Formula	Symmetry	System	Method	Result
Cd4Hg2SeS5	#156	-	LDA	formation energy per atom -0.56 eV atom⁻¹
LaLuTaNbO8	P2	+2% biaxial strain in the (010) plane, other dimensions held	LAK	electron band mass 2.57 m₀